With HSE06, we obtain for a Si dangling bond (backed by two Si and one Ge, a model of the Pb1 centre) near the interface of SiO2 on strained Si0.75Ge0.25(001), lattice-matched in-plane to Si (1.0 Å into the Si0.75Ge0.25 from interface 1, total charge 0, reaction: Si-H + NH3 → Si-NH2 + H2) (remark: one path at one site in one model; the bonds that change differ from those named; an end point may not be fully relaxed; not checked against measurements) a transition-state energy relative to the isolated neutral passivated site and gas-phase NH3 of 1.91 eV and a final-state energy E_FS measured from the neutral passivated site and gas-phase NH3 at infinite separation of 0.21 eV.